Calculated properties

Crystal & Symmetry & Case & Theory & Result \\
\hline
NaScSnO$_{4}$ & Pmc2$_{1}$ & - & HSEsol & net magnetic moment μ 0.00 μB/atom \\
Ba$_{2}$Mg$_{2}$Sb$_{3}$ & C2/m & - & r2SCAN+rVV10 & largest eigenvalue of κ$_{lat}$ (r2SCAN, phonon BTE, T = 300 K) 2.90 W/m-K \\
K$_{2}$CuP & Cmcm & - & hybrid DFT (HSE06) & net magnetic moment μ 0.00 μB/atom \\
LaPdP & P6$_{3}$/mmc & - & r2SCAN, quasi-harmonic to first order & r²SCAN orientation-averaged coefficient of linear thermal expansion at 300 K 10.5 10⁻⁶/K; average linear thermal expansion coefficient from 300 to 1000 K calculated with r2SCAN 11.0 10⁻⁶/K; r2SCAN Grüneisen parameter γ at 300 K 1.774; isochoric temperature derivative of pressure at 300 K from r2SCAN 3.30 MPa/K \\
NaTaS$_{5}$ & P2$_{1}$/c & - & r2SCANh & net magnetic moment μ 0.00 μB/atom \\
orthorhombic LaTiO$_{3}$(001) surface & - & - & DFT (r2SCAN) & surface energy σ 1.19 J m-2 \\
BaLu$_{2}$O$_{4}$ & Pnma & - & DFT (r2SCAN) & high-frequency dielectric constant ε$_{∞}$ (r2SCAN) 4.10 \\
μ-Nb$_{6}$Co$_{7}$ & R-3m & - & r2SCAN+rVV10 & volumetric mass density 9.02 g/cm³; energy relative to competing phases 31 meV/atom; atomization energy per atom 5.90 eV atom⁻¹; total DOS at the Fermi energy 0.88 per eV per atom \\
Nb8Fe & Fmmm & (010) surface & r2SCAN+rVV10 & surface energy σ 2.75 J m-2 \\
Ca$_{5}$Ge$_{3}$O$_{11}$ & P-1 & - & hybrid DFT (HSE06) & calculated minimum direct band gap 5.19 eV \\
Hg2GeSe4 & I-4 & (001) surface & r2SCAN+rVV10 & surface energy σ 0.38 J m-2 \\
ScHfSb & P4/nmm & - & DFT (r2SCAN) & mean atomic volume 22.8 Å³ per atom \\